Calculated properties

transition-state theory on HSE06-D3(BJ)//r2SCAN+rVV10 gives the etch step (*O)2SiF2 + HF(g) + NH3(g) → (*O)SiF3 + *OH + NH3(g) (HF breaking the Si-O back bond, with NH3 as the proton's relay; once the site has reacted with 1 HF) on α-quartz SiO2(10-10) with 7.6 vicinal silanols per nm² (1.31 nm² cell) (remark: r2SCAN+rVV10 missed its lab check on barriers; a lower path may exist; a proton is already shared or passed in the adsorbed state; the products lie above the transition state) a log10 of the rate constant of crossing the barrier in s⁻¹ (from the adsorbed state, 25 °C) of -5.9, a log10 of the rate constant of crossing the barrier in s⁻¹ (from the adsorbed state, 250 °C) of 2.3 and a log10 of the rate constant of crossing the barrier in s⁻¹ (from the adsorbed state, 600 °C) of 6.7.